First-principles data

crystal, space group, system, functional, result
MgPb6S7, C2/m, "(100) surface, 12.9 Å film", HSEsol, ionization energy 4.91 eV
Ge2STe, P21/m, -, HSE06, a 5.980 Å; cell parameter along the b axis 4.018 Å; c lattice constant 8.352 Å; density 5.102 g/cm3; mean nearest-neighbor separation 2.579 Å; conventional unit-cell parameter β 98.47 deg